Calculated properties

r2SCAN+rVV10 gives cubic ScAl3(110) on a cubic CaO(100) substrate a closest atomic contact across the interface of 2.08 angstrom and an interface dipole of 2.27 eV.

r2SCAN+rVV10 gives R-3m PdCoO2(01-15) on Pnma GeS(100) a closest atomic contact across the interface of 1.96 angstrom and an interface dipole of 0.38 eV.

r2SCAN+rVV10 predicts that cubic SrHg(110) on a rhombohedral InF3(01-12) substrate has a closest atomic contact across the interface of 2.31 angstrom and an interface dipole of -1.40 eV.

r2SCAN+rVV10 predicts that tetragonal XeF2(101) on a tetragonal ZnGa2Se4(001) substrate has a closest atomic contact across the interface of 1.77 angstrom.

r2SCAN+rVV10 predicts that monoclinic Ta2Te3(20-1) on a cubic HfO2(110) substrate has a closest atomic contact across the interface of 2.91 angstrom and an interface dipole of -0.08 eV.

r2SCAN+rVV10 predicts that Fm-3m TaN(100) on Fm-3m BaS(100) has a closest atomic contact across the interface of 2.81 angstrom and an interface dipole of 0.90 eV.

r2SCAN+rVV10 predicts that P-3m1 Sb2Te(0001) on R-3c Ga2O3(0001) has a closest atomic contact across the interface of 2.73 angstrom and an interface dipole of -0.57 eV.

r2SCAN+rVV10 gives cubic YMg(110) on a trigonal Ge2Sb2Te5(0001) substrate a closest atomic contact across the interface of 2.62 angstrom and an interface dipole of -0.46 eV.

r2SCAN+rVV10 gives P63/mmc Hf(10-10) on P-1 HfZrO4(001) [baddeleyite (001)] a closest atomic contact across the interface of 2.05 angstrom and an interface dipole of 0.27 eV.

r2SCAN+rVV10 gives Im-3m W(110) on P63mc AlN(11-20) a closest atomic contact across the interface of 2.12 angstrom and an interface dipole of 1.21 eV.

r2SCAN+rVV10 gives Cmmm Nb5B6(010) on Fm-3m CaF2(111) a closest atomic contact across the interface of 2.27 angstrom and an interface dipole of 1.83 eV.

r2SCAN+rVV10 predicts that P4/mmm TiAlN2(001) [rock salt (100)] on R-3m Bi2Se3(0001) has a closest atomic contact across the interface of 2.79 angstrom and an interface dipole of -2.70 eV.